Crystal & System & Method & Remark & Mo 3d5/2 binding energy (referenced to the Fermi level, calibrated to one measured line) [eV] & E$_{B}$(Mo 3d5/2) − E$_{B}$(substrate Mo 3d5/2) [eV] \\
\hline
bare Mo(110) surface & surface Mo atom (bonded to 10 Mo, and to S of the adsorbate; level with the adsorbate-free surface's top heavy atom; one of 3 alike) beside reacted SOCl2 (split into S (on Mo), O (on Mo) and 2 × Cl (on Mo)), surface concentration Γ = 0.89 nm⁻² & PBEsol ΔSCF on r²SCAN+rVV10 geometries & other products may be lower & 227.77 & -0.13 \\